Computed values

Fe₂NiPb (P4/mmm) by PET-OMat-S (machine-learned potential) → stiffness matrix element C44 53.47 GPa, isotropic Poisson ratio (VRH) 0.329
MgHg₂Be₂Te₅ (I-4m2) by HSE06 → calculated bandgap energy 1.60 eV
Ag₂CuF₄ (Cmce), under biaxial strain of +0.5% in the (001) plane by r²SCAN → cell volume per atom 15.4 Å^3/atom
C5H12N2S (P21/c), at 1 GPa by MS0 → reciprocal of the direction-averaged inverse hole effective mass 3.296 m_0
ScIn₃C₃ (P6₃/mmc) by HSE12s → calculated bandgap energy 1.16 eV
NaLi₂AgI₄ (Ama2) by PET-MAD-S 1.6+D3(BJ) (machine-learned potential) → cell volume per atom 34.6 Å^3/atom
FeB₂ (P6/mmm) by LDA → mean density of states in a window of roughly ±0.2 eV centred on EF 0.679 states/eV per atom, avg. Fermi velocity vF 3.274 10⁵ m/s, electron spin polarization in an energy window around EF -41.26 %, highest spin moment of any atom 0.535 μ_B
ScCsMo₂O₈ (P-3m1) by r²SCAN → CBM effective mass 1.16 m_0
Ni3AlZn2Ga (C2/m), -0.8% biaxial strain in the (010) plane by PET-OMAD-S (machine-learned potential) → strain energy per atom 1.412 meV/atom, avg. in-plane stress (+ = tension) -2.233 GPa
WRh₂Al (P4/mmm) by PET-OMat-S (machine-learned potential) → VRH shear modulus G 136.6 GPa, isotropic Young's modulus in the Voigt–Reuss–Hill (VRH) scheme 344.2 GPa, stiffness matrix element C11 456.1 GPa, stiffness matrix element C12 109.4 GPa, stiffness matrix element C13 169.4 GPa, stiffness matrix element C33 347.5 GPa
GeCl₃F₃Si (C2/m), under 2 GPa by rVV10 → calculated lowest direct bandgap 4.245 eV
B₂AsN (R3m) by r²SCAN → ΔHf 0.02 eV/atom